Task: estimate the WC result for VOsPt2 (P4/mmm).
Answer: net magnetic moment μ 0.1 μ_B/atom

Task: estimate the r2SCAN+SOC result for LaCo2In2B (P4/mmm).
Answer: net magnetic moment μ 0.3 μ_B/atom

Q: What does DFT (LDA) give for Fe8Ga (I4/mmm)?
A: The net magnetic moment μ is 1.9 μ_B/atom.

Q: What does r2SCAN+D3(BJ) give for PtTiTe3S (P3m1)?
A: The net magnetic moment μ is 0.0 μ_B/atom.